Calculated properties

r2SCAN meta-GGA gives an O vacancy near an interface of the HfO2/SiO2/Si(001) stack (a-HfO2 region, 0.1 Å from interface 3 (second interface of SiO2 with HfO2), 2-fold Hf, 1-fold Si coordinated) (remark: one site in one model; a metastable level in HSE06; a lower structure may be missing; the same calculation in HSE06 missed its lab check) an ε(+2/+1) − E_VBM, Si of 0.74 eV. HSE06 hybrid DFT gives Sc on Hf's site in HfSiO4 (I41/amd) (charge +1, spin 1, about C1 symmetry, nucleus: Hf with 8 O at 2.06 to 2.28 Å, 4.07 Å from the atom with the most spin) (remark: a lower, rearranged state exists) a Voronoi atomic spin population ρ of -0.013 electrons, an atomic s spin population ρs (PAW sphere) of -0.001 electrons, a net p-electron spin within the atom's projector augmented-wave sphere of -0.001 electrons and an atomic d spin population ρd (PAW sphere) of -0.012 electrons. r2SCAN on r2SCAN+rVV10 geometries predicts that a surface Ti atom (bonded to H and 9 Ti; level with the adsorbate-free surface's top heavy atom; one of 2 alike) beside reacted EtSH (split into C2H5S (on Ti) and H (on Ti)) on pristine titanium (0001) substrate (surface coverage 0.84 nm⁻²) (remark: other products may be lower) has a ground-state partial charge on Ti from Bader analysis of 0.25 e and an atoms-in-molecules (AIM) charge on Ti with the core vacancy present and its charge counted of -0.51 e. HSE06 hybrid DFT gives interstitial H near the interface of HfO2 on In-terminated InP(001) (0.5 Å into the amorphous HfO2 from interface 2, the lower cation-terminated (001) face of InP against HfO2, bonded to 1 H at charge +1, bonded to 1 Hf + 1 In at charge -1) (remark: one site in one model; one charge is only metastable; the defect moves or rebonds away from this site; a charge may be bound only by the small cell; this method missed its lab check; includes rebonding) a total mass-weighted displacement, 0/-1 of 14.4 amu^½ Å. HSE06 hybrid DFT predicts that an Ag substitutional on In (AgIn) in bixbyite In2O3 (6-fold O-coordinated In site, mean distance 2.19 Å, total magnetic moment 1 μB for q = +1 and 0 μB for q = 0, metastable configuration for q = +1) (remark: such values missed their lab check) has a structural relaxation energy of the q = +1 state from the atomic positions of the q = 0 state of 0.66 eV, a SHR in charge state +1, from the geometry of charge state 0 of 17, an accepting-mode phonon energy ħΩ for charge state +1, along the +1/0 configuration coordinate of 33 meV, a structural relaxation energy of the q = 0 state from the atomic positions of the q = +1 state of 0.78 eV, a SHR in charge state 0, from the geometry of charge state +1 of 20 and an accepting-mode phonon energy ħΩ for charge state 0, along the +1/0 configuration coordinate of 33 meV. DD-PBE0 on HSE06 geometries gives a Ti substitutional on Si next to a C substitutional on Si (TiSi–CSi) in beta-Si3N4 (charge -1, spin 1/2, about Cs symmetry, nucleus: N with 2 Si at 1.67 to 1.68 Å and 1 Ti at 1.93 Å, 1.93 Å from the atom with the most spin, mean of 2 alike) a ¹⁴N Fermi contact hyperfine constant of -3.73 MHz, an axial part b of the ¹⁴N hyperfine interaction (A∥ = a_iso + 2b) of -0.53 MHz, an e²Qq/h (¹⁴N) of 1.38 MHz and a Voronoi atomic spin population ρ of 0.006 electrons. r2SCAN meta-GGA gives indium gallium oxide (amorphous, 1 In per 1 Ga) (defectless) (remark: such values missed their lab check; a learned potential made the glass) a ¹⁷O NMR quadrupolar coupling C_Q (mean absolute value, averaged over 8 melt-quench models) of 4.19 MHz, a lowest per-sample mean magnitude of the ¹⁷O nuclear quadrupole coupling constant C_Q across 8 quenched samples of 3.92 MHz, an average absolute oxygen-17 quadrupole coupling constant C_Q (largest of 8 quenched samples) of 4.43 MHz, a 1σ spread of the average magnitude of the ¹⁷O nuclear quadrupole coupling constant (C_Q) over 8 quenched structures of 0.18 MHz, an average magnitude of the ⁷¹Ga quadrupole coupling constant C_Q, mean of 8 quenched samples of 16.6 MHz and a gallium-71 mean absolute C_Q (min of 8 quenched samples) of 15.3 MHz. DD-RSH-CAM gives interstitial K (K_i) in Dy2O3 (Ia-3) (remark: a lower state may be missing; the carriers may be the host's own; this method missed its lab check on levels) a spectral width of the emission at T = 300 K (h⁺ capture, initial q = 0) of 0.65 eV. r2SCAN+rVV10//rev-vdW-DF2 predicts that the reaction SiCl4* → SiCl3* + Cl* on Si-terminated CoSi2(111) precovered with 2.7 Me-amd per nm² (1.49 nm² cell, Me-amd: N,N'-dimethylacetamidinate) (remark: the same calculation in rev-vdW-DF2 missed its lab check on clean surfaces' barriers; the layer has a lower arrangement that the search missed; the barrier may be too low, as DFT didn't follow the whole path) has an activation energy from the adsorbed reactant of 0.81 eV and a transition-state energy referenced to the vapour-phase reactant of 0.21 eV. PBEsol ΔSCF on r2SCAN+rVV10 geometries gives a surface O atom (bonded to 2 Ga, and to Ga of the adsorbate; 2.1 Å below the adsorbate-free surface's top heavy atom) beside the adsorbed product of the step O-GaMe2* → O-Ga(CH2)* + CH4 (earlier: GaMe3 binds at O-H and loses Me as CH4) on hydroxyl-covered β-Ga2O3(010) slab with 5.8 terminal and 5.8 bridging OH per nm² of surface (surface coverage 0.73 nm⁻²) (remark: its lab check passed, but had no case like this; the product may have lower forms) an O 1s core ionization energy (relative to the vacuum level of the surface with no adsorbate, calibrated using one experimental peak) of 535.93 eV and a ΔBE(O 1s) vs. the substrate peak of 0.16 eV. harmonic transition-state theory on RPBE//rev-vdW-DF2 gives IrH(PF3)4(ads) → IrH(PF3)3(ads) + PF3(ads) on P-covered Ir(111), initial P coverage 5.0 atoms nm⁻² (A = 1.61 nm²) a log10 of the reaction probability per gas-surface collision at 300 °C of -21.6. HISS predicts that H_O in a-InWO (In:W = 5:1) (mean of the values at the individual sites) (remark: a learned potential made the glass; not checked against measurements; only 6 of 12 sites gave a value) has an energy of reaction per H for incorporation of H from H2 gas into the vacancy, q = +2 before and +1 after filling, EF at CBM (negative = exothermic) of -1.02 eV. transition-state theory on rev-vdW-DF2//r2SCAN+rVV10 gives the reaction SnCl2(g) + H* → SnHCl2* (insertion in a surface bond) at a surface Ge atom on Ge(001)-(2×1):H (surface supercell of 2.56 nm²) (remark: not checked against measurements; a lower path may exist) a log rate (base 10, s⁻¹ per free site) with the gas at 1 Torr as the initial state, at 300 °C of -5.3, a log rate (base 10, s⁻¹ per free site) with the gas at 1 Torr as the initial state, at 400 °C of -4.3, a log rate (base 10, s⁻¹ per free site) with the gas at 1 Torr as the initial state, at 500 °C of -3.5, a log10 of the surface reaction rate constant in s⁻¹, starting from the adsorbed state, at 300 °C of 1.1, a log10 of the surface reaction rate constant in s⁻¹, starting from the adsorbed state, at 400 °C of 2.8 and a log10 of the surface reaction rate constant in s⁻¹, starting from the adsorbed state, at 500 °C of 4.2. LDA on r2SCAN+rVV10 geometries predicts that a free-standing wurtzite (P6_3mc) AlN(0001) slab with 6 cation layers (2×2 cell, with 1 × (Cl⁻ added on the positive face and H⁺ added on the negative face) per 33 Å² cell, faces named by its polarization as cut) (remark: not checked against measurements; the film left that phase as it relaxed, and what it became depends on the search) has a slab energy in excess of the bulk crystal and free HCl at 0 K, divided by the total area of both surfaces of 1.685 J/m2 and an energy with respect to bulk wurtzite (P63mc) and gas-phase HCl at 0 K of 292.1 meV per cation. GGA-PBEsol predicts that an ordered substitutional alloy with Si occupying 1/16 of the Ru sites in Ru (P6_3/mmc) (P-6m2 Ru15Si cell, zero net charge, [0001] tensile loading, transverse and shear stresses relaxed) has a true stress in tension at 12.5% strain of 38.2 GPa, a true stress in tension at 13.8% strain of 37.6 GPa and a true stress in tension at 15% strain of 36.4 GPa. HSE06 hybrid DFT predicts that O interstitial near the amorphous Al2O3/amorphous InGaZnO4 interface (2.3 Å into the amorphous Al2O3 from interface 1, bonded to 1 Al + 1 In + 1 O at charge +1, bonded to 2 Al + 1 In at charge -2, Fermi level at the VBM of amorphous InGaZnO4, against O2 molecules) (remark: one site in one model; includes a wider rearrangement of the stack; the defect moves or rebonds away from this site; not converged with the cell's size; its depth differs with its charge; not checked against measurements) has a defect formation energy in charge state -2 of 4.20 eV. PBEsol on rescaled r2SCAN geometries predicts that an isolated [100] nanowire with a diameter of 0.57 nm, made of W2N (I4_1/amd) (9 atoms per unit cell, composition W6N3) (remark: partly reconstructed from the ideal cut) has a DOS at EF of 0.427 states/(eV atom). HSE06 (partly with r2SCAN force constants) + T-matrix and Boltzmann transport predicts that Ag on Zn's site in ZnInGaO4 (R3m) (ordered model, charge +1, no free-carrier scattering, averaged over directions) (remark: the same calculation in r2SCAN missed its lab check on dopants that give free carriers; the defect's scattering is probably a little low; the real, disordered material conducts heat much less well) has a defect concentration at which κ_latt(300 K) is 10% below its defect-free value of 2e+19 cm⁻³ and a defect concentration at which κ_latt(300 K) is 50% below its defect-free value of 5.6e+20 cm⁻³. r2SCAN meta-GGA gives substitutional Mo on the Ir site at the Σ3 (111)[1-10] symmetric tilt grain boundary of CsCl-type IrAl (area per solute atom of 0.62 nm²) (remark: not checked against measurements; the fracture surfaces are metastable) a Rice-Wang change in work of separation per solute atom, solute at its most stable site on either fracture surface (negative if embrittling) of -0.62 eV, an areal change in separation energy caused by the solute, for the most favorable site on either fracture surface of -0.16 J/m2 and a FS segregation energy of the solute from a substitutional site in bulk IrAl, minimum-energy site on either fracture surface (negative = bound) of 0.24 eV. binary-encounter-Bethe (BEB) theory on G0W0 levels//ωB97X-D3(BJ) gives gaseous PtHMe3 (name: hydridotrimethylplatinum) (remark: not checked against measurements) a Maxwellian electron-impact ionization rate coefficient at Te = 2 eV of 7e-16 m³/s, a Maxwellian electron-impact ionization rate coefficient at Te = 3 eV of 4.9e-15 m³/s, a Maxwellian electron-impact ionization rate coefficient at Te = 5 eV of 2.9e-14 m³/s and a Maxwellian electron-impact ionization rate coefficient at Te = 10 eV of 1.4e-13 m³/s. HSE06 hybrid DFT predicts that a Rh substitutional on Sn (RhSn) in tetragonal rutile SnO2 (charge +1, spin 1, about D2h symmetry, nucleus: Sn with 6 O at 2.06 to 2.07 Å, 4.77 Å from the atom with the most spin, mean of 4 alike) (remark: the isotropic part lacks core polarization) has a Fermi contact term of the ¹¹⁹Sn hyperfine interaction of 2.31 MHz and a ¹¹⁹Sn dipolar hyperfine coupling T (A∥ = a_iso + 2T) of -0.24 MHz. r2SCAN-D4/SMD//B3LYP-D4 predicts that the aqueous Al–P oxidation reaction between H2O2 and the AlCl2(H2O)–PH2 molecular cluster model of AlP (3 extra explicit H2O, [etchant] = 1 M, multistep oxidation pathway) (remark: this method missed its lab check; the metal has fewer neighbors than in many solids, so may react far more easily than its film; the metal may hold too few waters; ωB97M-V's barriers on metals are below measured ones) has an activation free energy at 25 °C (largest rise from the reactants or any earlier minimum) of 35.0 kJ/mol and a lg(k/s⁻¹) per bond from Eyring theory at 25 °C and c(etchant) = 1 mol/L of 6.7. r2SCAN meta-GGA gives an ordered substitutional alloy with S occupying 1/16 of the Si sites in Si (Fd-3m) (R3m Si15S cell, zero net charge, [111] tensile loading, transverse and shear stresses relaxed) (remark: the cell distorts with no load, and only one orientation of that was followed; a metastable form, as the cell has a lower one with no load) a lateral strain ε_lat parallel to [1-10] at 1% axial extension of -0.2 %, a lateral strain ε_lat parallel to [1-10] at 2.5% axial extension of -0.5 %, a lateral strain ε_lat parallel to [1-10] at 5% axial extension of -0.9 %, a lateral strain ε_lat parallel to [1-10] at 7.5% axial extension of -1.3 %, a lateral strain ε_lat parallel to [1-10] at 10% axial extension of -1.6 % and a lateral strain ε_lat parallel to [1-10] at 12.5% axial extension of -1.8 %. r2SCAN ΔSCF on r2SCAN+rVV10 geometries predicts that an O atom (in a molecule with no bond to the surface; bonded to C; accepting an H bond from O) of intact adsorbed tBuCOOH on α-cristobalite SiO2(101) with 2.4 OSiMe3 and 2.4 OH per nm² (coverage 0.61 per nm²) (remark: not checked against measurements; one of several forms of this termination; at best metastable, as a reacted form is lower) has a core-level O 1s binding-energy shift (relative to O bonded to C in gaseous tBuCOOH) of -0.92 eV, an initial-state part of the O 1s shift (relative to O bonded to C in gaseous tBuCOOH) of 0.12 eV and a final-state (screening) part of the O 1s shift (relative to O bonded to C in gaseous tBuCOOH) of -1.04 eV.